DFT results

Compound & System & Method & d$_{min}$(Ru-Mo) at the Ru solute [Å] & Bader charge on the Ru solute atom [e] & V$_{Voronoi}$ of the Ru solute [Å^3] \\
\hline
ruthenium at the Σ19 (116)[1$\bar{1}$0] symmetric tilt boundary of body-centered cubic Mo & ground-state solute position, one solute per 0.61 nm² of boundary & r²SCAN & 2.51 & -1.04 & 14.3 \\